First-principles data

According to DFT-r2SCAN, Mo substituting for Nb in Nb3Rh [Pm-3n] (1 in 24) has a ΔE_sub of 0.45 eV. According to vdW-DF-C09, the P_O defect (site 4 of 4) in K₆CuSi₂O₈ [P1̄] (1 out of 16) (remark: doubtful: it includes the strain energy of another functional's geometry) has a ΔE_sub of 6.26 eV. At the AM05 level, the As_Mg defect in rocksaline MgMoN₂ (1 out of 8) shows a ΔE_sub of 6.00 eV. According to DFT-HSE06, Y substituting for Ta (site 1 of 2) in SrTa4O11 [P6322] (1 in 8) (remark: doubtful: it includes the strain energy of another functional's geometry) has a ΔE_sub of 4.43 eV. According to DFT-r2SCAN, Se substituting for Te in Y4C2Te [P21/m] (1 in 4) has a ΔE_sub of -0.79 eV. According to DFT-HSE06, the Ag_Pt defect in Ba₂PtZn₃Ga₄ [P4̄m2] (1 out of 4) has a ΔE_sub of 1.38 eV. At the r2SCAN+D3(BJ) level, the As_Se defect (site 3 of 3) in In₄Se₃S [P6₃mc] (1 out of 18) shows a ΔE_sub of 1.84 eV. According to r2SCAN-L, the Ag_Mg defect (site 1 of 2) in MgHgS₂ [P1] (1 out of 8) (remark: doubtful: it includes the strain energy of another functional's geometry) has a ΔE_sub of 3.82 eV. According to DFT-PBEsol, the Bi_As defect (4-fold site) in Ca₂MgRh₄As₃ [P4̄m2] (1 out of 12) has a ΔE_sub of 0.09 eV. According to DFT-r2SCAN, the Pt_Si defect (site 4 of 5) in 15R-SiC (1 out of 35) has a ΔE_sub of 5.36 eV. According to vdW-DF-cx, the Zn_Pd defect in YPt₅Pd₂ [Pbam] (1 out of 8) (remark: doubtful: it includes the strain energy of another functional's geometry) has a ΔE_sub of -0.81 eV. According to rVV10, the N_S defect in TiPtSTe₃ [P3m1] (1 out of 4) has a ΔE_sub of 0.87 eV. According to DFT-r2SCAN, the Al_Si defect (site 5 of 7) in GeSi₁₅ [R3] (1 out of 30) has a ΔE_sub of 0.40 eV. According to DFT-HSE06, the Hf_Nb defect (6-fold site) in LuAlNb₂O₈ [P1] (1 out of 6) (remark: doubtful: two programs disagree under PBEsol) has a ΔE_sub of 0.55 eV. According to DFT-HSE06, the Zn_Al defect (11-fold site) in ZrPdAl₅ [P4/mmm] (1 out of 20) has a ΔE_sub of -0.05 eV. According to DFT (LDA), Ge substituting for Al (site 1 of 3) in GaAl5N5P [R3] (1 in 10) (remark: doubtful: it includes the strain energy of another functional's geometry) has a ΔE_sub of 3.65 eV. At the DFT-HSE06 level, the Ir_Rh defect in Zr₂NbRh [P4/mmm] (1 out of 8) shows a ΔE_sub of -0.10 eV. According to MS0, Ga substituting for In (site 2 of 3) in In3Al2PSb4 [Cm] (1 in 9) has a ΔE_sub of -0.07 eV. At the DFT-r2SCAN level, the Pd_Au defect (site 2 of 5) in Au₁₄ZnIn [P4/mmm] (1 out of 28) shows a ΔE_sub of -0.32 eV. At the SG4 level, the C_B defect (9-fold site) in V₂MoB₄ [Immm] (1 out of 20) (remark: doubtful: it includes the strain energy of another functional's geometry) shows a ΔE_sub of 1.72 eV. According to WC, Au substituting for Ag in Mo7Ag [C2/m] (1 in 4) (remark: doubtful: it includes the strain energy of another functional's geometry) has a ΔE_sub of -0.64 eV. At the DFT-r2SCAN level, Lu substituting for Y in YB4 [P4/mbm] (1 in 8) shows a ΔE_sub of 0.35 eV. According to PET-MAD-S 1.6 (machine-learned potential), W substituting for Ta in TaSi2 [P3112] (1 in 9) has a ΔE_sub of 0.79 eV. According to DFT-PBEsol, the Cd_Pd defect (11-fold site) in ZrPd₆Si₄ [P6̄m2] (1 out of 36) (remark: doubtful) has a ΔE_sub of 2.01 eV.